Calculated properties

compound & symmetry & case & method & remark & result \\
\hline
BaSr2Sc4O9 & R-3m & - & PBEsol & - & mean electronic relative permittivity 4.525; long-wavelength refractive index (mean over directions) 2.127; birefringence (extraordinary less ordinary index) 0.074 \\
ZnInGaSe4 & I-4 & - & PBEsol & doubtful & mean electronic relative permittivity 8.252; long-wavelength refractive index (mean over directions) 2.873 \\
Mg$_2$Cd$_2$S$_3$Se & Cm & - & r2SCAN & - & mean electronic relative permittivity 4.639; long-wavelength refractive index (mean over directions) 2.154 \\
SrAl$_2$B$_2$O$_7$ & R32 & - & r2SCAN & - & mean electronic relative permittivity 2.367; long-wavelength refractive index (mean over directions) 1.538; birefringence (extraordinary less ordinary index) -0.068 \\
CaHgF$_4$ & P4/nmm & SL with (m, n) = (2, 2) & PBEsol & - & mean electronic relative permittivity 2.969; mean lattice thermal conductivity at 300 K 2.239 W/(m K); lattice thermal conductivity across the c axis at 300 K 2.489 W/(m K); lattice thermal conductivity along the c axis at 300 K 1.740 W/(m K); mean lattice thermal conductivity at 300 K with a single isotope of each element 2.241 W/(m K); long-wavelength refractive index (mean over directions) 1.723 \\
Cd$_2$MgZn$_3$Te$_6$ & P1 & - & r2SCAN & - & mean electronic relative permittivity 7.187; long-wavelength refractive index (mean over directions) 2.681 \\
SrAl$_2$S$_2$Se$_2$ & Cccm & - & r2SCAN & - & mean electronic relative permittivity 4.536; long-wavelength refractive index (mean over directions) 2.130 \\
NaSc2NbO6 & R3, #146 & - & EV93 & - & mean electronic relative permittivity 4.385; long-wavelength refractive index (mean over directions) 2.094; birefringence (extraordinary less ordinary index) -0.066 \\
NaLi$_2$BrI$_2$ & I4/mmm & - & r2SCAN & - & mean electronic relative permittivity 3.407; long-wavelength refractive index (mean over directions) 1.846; birefringence (extraordinary less ordinary index) -0.022 \\
CsKZn$_2$P$_2$ & P$\bar{3}$m1 & - & PBEsol & doubtful & mean electronic relative permittivity 8.403; long-wavelength refractive index (mean over directions) 2.899 \\
Sc$_3$AuO$_6$ & P$\bar{1}$ & - & SOGGA11 & - & mean electronic relative permittivity 5.729; long-wavelength refractive index (mean over directions) 2.393 \\
Ba$_4$RhAsCl$_2$ & P2/m & - & r2SCAN & - & mean electronic relative permittivity 6.360; long-wavelength refractive index (mean over directions) 2.522 \\
GaAl4SbAs4 & Imm2 & at 6 GPa & r2SCAN+D4 & doubtful & mean electronic relative permittivity 8.921; long-wavelength refractive index (mean over directions) 2.987 \\
FrRb$_2$I$_2$Br & Cm & - & r2SCAN & - & mean electronic relative permittivity 2.615; long-wavelength refractive index (mean over directions) 1.617 \\
BaTiN2 & I-42d, #122 & - & r2SCAN & - & mean electronic relative permittivity 6.963; long-wavelength refractive index (mean over directions) 2.639; birefringence (extraordinary less ordinary index) -0.129 \\
MgGa4O7 & C2/c & - & r2SCAN+D3(BJ)-ATM & - & mean electronic relative permittivity 3.215; long-wavelength refractive index (mean over directions) 1.793 \\